{"compound": "Hf2TiIrO8", "system": "(010) film, about 10 Å thick ({110} on the underlying tetragonal axes)", "method": "DFT-PBEsol", "work function [eV]": 5.55}
{"compound": "monoclinic RhIrW", "space_group": "P21/m", "system": "(0 1 0)-oriented surface, 4.3 Å slab", "method": "mBEEF", "work function [eV]": 5.11}
{"compound": "Ir4Al", "system": "(100) film, about 9 Å thick ({310} on the underlying cubic axes), with Pt for the outermost Ir", "method": "DFT-PBEsol", "work function [eV]": 5.10}
{"compound": "orthorhombic TiHfSi4", "space_group": "Pmma", "system": "(1 0 0)-oriented surface, 9.0 Å slab", "method": "DFT-PBEsol", "work function [eV]": 4.46}